bare (110) face of tungsten, reaction Hf(OiPr)4 → Hf(OiPr)3* + OiPr* (Hf(OiPr)4 = tetraisopropoxohafnium) at a full inhibitor layer of acetylacetone (enol) (bound by Hacac → C5H7O2* + ½ H2; 2.7 per nm²), 1.48 nm² cell by r²SCAN+rVV10 (remark: an unconfirmed saddle) -> reacting Hf···O separation at the transition state 2.78 angstrom, reacting Hf···W separation at the transition state 4.39 angstrom, reacting O···W separation at the transition state 2.47 angstrom